DFT results

Task: estimate the PBEsol result for a neutral In-on-As antisite (site 4 of 8) in In₃AlAs₄ in Cm, No. 8 (cell size N_atoms = 48) (remark: doubtful: it relaxed to a cell whose proportions differ from the given one's by over 8%).
Answer: net μ_spin per cell 0.451 Bohr magnetons and largest single-site spin moment (m_max) 0.057 Bohr magnetons

Q: What does r²SCAN give for a P substitutional on C (site 5 of 5) in Si₆C₅Ge in Pm, No. 6 (x_P = 20%)?
A: The a is 5.864 angstrom, the lattice constant b is 3.290 angstrom, the lattice constant c is 8.041 angstrom, the mean dopant–neighbour distance over the 4 closest atoms is 2.228 angstrom and the ΔV/V (per-atom volumes) is 10.13 %.

Q: What does DD-r2SCANH give for a Hg substitutional on Ag in AuAgC₄N₄ in P2/c, No. 13 (substituted fraction x = 1/4) (remark: doubtful: the result may have an error that comes from the set-up or the analysis)?
A: The calculated largest gap near EF is 3.177 eV.

Task: estimate the r2SCAN+rVV10 result for a (112̄0)-oriented surface of Sc₄Cu₂ZnAl in R3̄m, No. 166 (7.0-Å-thick slab).
Answer: surface energy σ 1.56 J/m2

Task: estimate the HSE06 result for a Hf substitutional on Ti in ZrTi₂H₄ in Fd3̄m, No. 227 (substituted fraction x = 1/16) (remark: doubtful: it includes the strain energy of another functional's geometry).
Answer: energy of substitution 0.48 eV

Task: estimate the r2SCAN+D3(BJ)-ATM result for an isolated sheet of ZrI₂.
Answer: ionization potential (IP) 4.32 eV

Q: What does HSE06 give for As substituting for Se in Cu2CdSnS2Se2 in Fmm2 (1 in 8)?
A: The energy of substitution is 1.52 eV.

Task: estimate the HSE06 result for Fe₂Ti₃O₈ in C2/m, No. 12.
Answer: largest single-site spin moment (m_max) 3.697 Bohr magnetons

Q: What does PBEsol give for a Zr substitutional on U in UAs in Fm3̄m, No. 225 (substituted fraction x = 1/16)?
A: The a is 5.667 angstrom, the mean dopant–neighbour distance over the 6 closest atoms is 2.780 angstrom and the ΔV/V (per-atom volumes) is -1.049 %.

Task: estimate the mBEEF result for a neutral Ti-site vacancy in Ti₂Si₃ in P6₃/mmc, No. 194 (cell size N_atoms = 40).
Answer: DOS near EF (about ±0.4 eV) 0.483 states/eV per atom

Task: estimate the r2SCAN+SOC result for a (100)-oriented surface of MgRu₂Sn₂ in P4/mbm, No. 127 (7.4-Å-thick slab).
Answer: electron work function 4.46 eV

Q: What does WC give for a S substitutional on O (2-fold site) in CdPtRh₂O₆ in Cmmm, No. 65 (substituted fraction x = 1/24) (remark: doubtful: it includes the strain energy of another functional's geometry)?
A: The energy of substitution is 1.89 eV.

Task: estimate the PBEsol result for a (100)-oriented surface of Hf₆CN₅ in C2/m, No. 12 (13.5-Å-thick slab).
Answer: average nearest-neighbour interatomic distance 2.204 angstrom, film thickness t from the outermost nuclear positions 11.40 angstrom and shortest interatomic distance d_min 2.097 angstrom

Task: estimate the PBE0 result for Sb₂Se₂Te in R3̄m, No. 166.
Answer: calculated largest gap near EF 1.393 eV and calculated ε(lowest unoccupied) − ε(highest occupied) 1.393 eV

Task: estimate the r²SCAN result for TaPd in P4/nmm.
Answer: a 3.288 angstrom and lattice constant c 6.065 angstrom

Task: estimate the HSE06 result for Ba₂VSe₄ in P2₁/m, No. 11.
Answer: total magnetic moment per atom 0.14 Bohr magnetons per atom

Q: What does HISS give for a (010)-oriented surface of α-Rb₂Te (11.0-Å-thick slab)?
A: The EA is 1.37 eV.
When Rb2Te (phase not stated) is measured, the electron affinity is 0.5 eV.

Q: What does r²SCAN give for the (110) surface of AuAgIn in I4mm (12.6 Å film)?
A: The electron work function is 4.49 eV.

Task: estimate the optB88-vdW result for a Mg substitutional on In (2-fold site) in In₂SnBi₂ in C2/m, No. 12 (substituted fraction x = 1/12) (remark: doubtful).
Answer: DOS near EF (about ±0.4 eV) 0.460 states/eV per atom

Task: estimate the AM05 result for a neutral W-site vacancy in NbWGeSi₃ in P4mm, No. 99 (relative to the pure elements, supercell of 24 atoms) (remark: doubtful: it includes the strain energy of another functional's geometry).
Answer: E_form 3.87 eV

Task: estimate the SevenNet-0 (machine-learned potential) result for a neutral Y vacancy (14-fold site) in Y3Au2Ag in P4/mmm (24-atom cell, from the pure elements).
Answer: E_form 1.56 eV

Q: What does HSEsol give for a (100)-oriented surface of LaSeO₃F in P1̄, No. 2 (9.2-Å-thick slab)?
A: The calculated Eg is 5.82 eV.

Task: estimate the PBEsol result for AgInSeTe in R3m, No. 160 (remark: without LO-TO splitting).
Answer: highest Γ-point phonon frequency 171 1/cm

Q: What does HSEsol give for the (010) surface of CaH2PbO2Br2 in Cm (9.7 Å film)?
A: The calculated smallest direct gap is 3.969 eV.

Q: What does r²SCAN give for a neutral N-site vacancy in Nb₂CN in Cmc2₁, No. 36 (cell size N_atoms = 32)?
A: The DOS near EF (about ±0.4 eV) is 0.492 states/eV per atom.

Q: What does LDA give for Hf₄C₃ in R3̄m, No. 166?
A: The calculated Eg is 0.00 eV.

Q: What does r²SCAN give for a (110)-oriented surface of L21 ScPt₂In (6.9-Å-thick slab) (remark: doubtful)?
A: The DOS near EF (about ±0.2 eV) is 0.517 states/eV per atom.

Task: estimate the HSE06 result for the (100) surface of Ba2CdSb2 in Cmc21 (7.3 Å film).
Answer: surface energy σ 0.66 J/m2

Task: estimate the HISS result for an Er substitutional on Bi in tetradymite (Bi₂Te₂S) in R3̄m, No. 166 (substituted fraction x = 1/14).
Answer: calculated ε(lowest unoccupied) − ε(highest occupied) 0.979 eV, net μ_spin per cell 3 Bohr magnetons and largest single-site spin moment (m_max) 2.997 Bohr magnetons

Q: What does HSE06+D3(BJ) give for an isolated sheet of Nb₂AgF₁₂ in P1̄, No. 2 (1 layer thick) (remark: doubtful: it includes the strain energy of another functional's geometry)?
A: The enthalpy of formation is -2.67 eV/atom.

Task: estimate the MACE-MPA-0 (machine-learned potential) result for LiSrAs in Pnma, No. 62.
Answer: enthalpy of formation -1.03 eV/atom

Task: estimate the HISS result for the (100) surface of La5Se4S in I4/mmm (8.5 Å film) (remark: doubtful).
Answer: DOS near EF (about ±0.2 eV) 0.504 states/eV per atom